r²SCAN gives monoclinic CoNiSi2 (P2_1) a density of 6.71 g/cc, an E_hull (compound itself excluded from the hull) of 36 meV atom⁻¹, a cohesive energy (E_coh) of 5.12 eV atom⁻¹ and a DOS(E_F) of 0.40 per eV per atom.
r²SCAN predicts that cubic MnSbTi (F-43m) has a density of 6.28 g/cc, a cohesive energy (E_coh) of 3.76 eV atom⁻¹ and a DOS(E_F) of 0.268 per eV per atom.
r²SCAN predicts that Sc5Hg4B8 (P-3m1) has a density of 7.98 g/cc, a cohesive energy (E_coh) of 4.88 eV atom⁻¹ and a DOS(E_F) of 0.351 per eV per atom.
r²SCAN+rVV10 predicts that orthorhombic calcium tellurite (Pca2_1) has a density of 4.26 g/cc, an E_hull (compound itself excluded from the hull) of 48 meV atom⁻¹ and a cohesive energy (E_coh) of 4.79 eV atom⁻¹.
r²SCAN gives trigonal BO5SiY (P3_121) a density of 4.13 g/cc, an E_hull (compound itself excluded from the hull) of 35 meV atom⁻¹ and a cohesive energy (E_coh) of 6.86 eV atom⁻¹.
r²SCAN predicts that orthorhombic GeMgNiO4 (Imma) has a density of 5.23 g/cc, an E_hull (compound itself excluded from the hull) of -10 meV atom⁻¹ and a cohesive energy (E_coh) of 5.13 eV atom⁻¹.
r²SCAN gives monoclinic Ag3S8V4 (Cm) a density of 4.65 g/cc, an E_hull (compound itself excluded from the hull) of 5 meV atom⁻¹ and a cohesive energy (E_coh) of 4.26 eV atom⁻¹.
r²SCAN predicts that monoclinic AlCo2Nd (C2/m) has a density of 7.07 g/cc, an E_hull (compound itself excluded from the hull) of 98 meV atom⁻¹ and a DOS(E_F) of 0.60 per eV per atom.
r²SCAN+rVV10 predicts that monoclinic Cs2LaNdSe4 (P2/m) has a density of 5.14 g/cc and an E_hull (compound itself excluded from the hull) of 2 meV atom⁻¹.
r²SCAN gives G-phase Co16Ge7Zr6 a density of 8.56 g/cc, an E_hull (compound itself excluded from the hull) of 37 meV atom⁻¹, a cohesive energy (E_coh) of 5.12 eV atom⁻¹ and a DOS(E_F) of 0.40 per eV per atom.
r²SCAN gives monoclinic CdO2Rb2 (P2_1/c) a density of 5.05 g/cc, an E_hull (compound itself excluded from the hull) of 15 meV atom⁻¹ and a cohesive energy (E_coh) of 2.88 eV atom⁻¹.
r²SCAN predicts that tetragonal AgB4Mo4Sb (I-42m) has a density of 8.45 g/cc and an E_hull (compound itself excluded from the hull) of 78 meV atom⁻¹.
r²SCAN+rVV10 gives orthorhombic Te3ThTl2 (Pnma) a density of 7.53 g/cc, an E_hull (compound itself excluded from the hull) of 28 meV atom⁻¹ and a cohesive energy (E_coh) of 3.99 eV atom⁻¹.
r²SCAN gives rhombohedral bismuth orthoborate (R-3c) a density of 6.82 g/cc, an E_hull (compound itself excluded from the hull) of 17 meV atom⁻¹ and a cohesive energy (E_coh) of 5.37 eV atom⁻¹.
r²SCAN gives rhombohedral Lu6N20Zr13 (R-3m) a density of 8.58 g/cc, an E_hull (compound itself excluded from the hull) of 58 meV atom⁻¹, a cohesive energy (E_coh) of 6.94 eV atom⁻¹ and a DOS(E_F) of 0.20 per eV per atom.
r²SCAN+U predicts that orthorhombic caesium chromate (Pnma) has a density of 4.25 g/cc and an E_hull (compound itself excluded from the hull) of -193 meV atom⁻¹. Experimentally, it has a density of 4.237 g/cm³ (orthorhombic, 298 K).
r²SCAN gives Sc15Co16Ni17 (F-43m) a density of 6.73 g/cc, an E_hull (compound itself excluded from the hull) of 27 meV atom⁻¹, a cohesive energy (E_coh) of 4.83 eV atom⁻¹ and a DOS(E_F) of 0.68 per eV per atom.
r²SCAN predicts that tetragonal Ba13Hg2Te13 (I4/mmm) has a density of 5.33 g/cc, an E_hull (compound itself excluded from the hull) of 24 meV atom⁻¹ and a cohesive energy (E_coh) of 3.97 eV atom⁻¹.
r²SCAN predicts that Al2TeO6 (P-31m) has a density of 5.53 g/cc, an E_hull (compound itself excluded from the hull) of 90 meV atom⁻¹ and a cohesive energy (E_coh) of 5.23 eV atom⁻¹.
r²SCAN predicts that tetragonal BeFe (P4/mmm) has a density of 5.62 g/cc, an E_hull (compound itself excluded from the hull) of 78 meV atom⁻¹, a cohesive energy (E_coh) of 4.33 eV atom⁻¹ and a DOS(E_F) of 0.40 per eV per atom.
r²SCAN predicts that Y2OsRh (Fm-3m) has a density of 9.89 g/cc, an E_hull (compound itself excluded from the hull) of 134 meV atom⁻¹, a cohesive energy (E_coh) of 5.92 eV atom⁻¹ and a DOS(E_F) of 0.51 per eV per atom.
r²SCAN predicts that MgGeN2 (I-42d) has a density of 4.42 g/cc, an E_hull (compound itself excluded from the hull) of 26 meV atom⁻¹ and a cohesive energy (E_coh) of 4.49 eV atom⁻¹. Experimentally, MgGeN2 (Pna21) has a density of 4.41 g/cm³ (X-ray density, X-ray powder diffraction).
r²SCAN+rVV10 gives orthorhombic Ac2MgN4Si (Pnma) a density of 7.91 g/cc, an E_hull (compound itself excluded from the hull) of 38 meV atom⁻¹ and a cohesive energy (E_coh) of 5.62 eV atom⁻¹.
r²SCAN predicts that tetragonal As2Ni4Sc (P4_2/mnm) has a density of 7.74 g/cc, an E_hull (compound itself excluded from the hull) of -19 meV atom⁻¹, a cohesive energy (E_coh) of 4.66 eV atom⁻¹ and a DOS(E_F) of 0.63 per eV per atom.